r2SCAN on r2SCAN+rVV10 geometries predicts that a C atom (bonded to 3 H and N; one of 8 alike) of intact adsorbed Zr(NMe2)4 on OH-terminated amorphous SiO2 (4.1 OH nm⁻²) (surface concentration Γ = 0.69 nm⁻²) (remark: one small patch, and a learned potential made the glass; the surface is metastable, as it has a lower form; at best metastable, as a reacted form is lower) has a Bader charge of C (ground state) of 0.35 e, a Bader charge of C (with the core hole, counting its charge) of -0.79 e, an adsorbate's gain of Bader electrons with the core hole (which overstates the charge transfer) of 0.10 and a range of the initial-state C 1s shifts over the like atoms (highest less lowest) of 0.48 eV.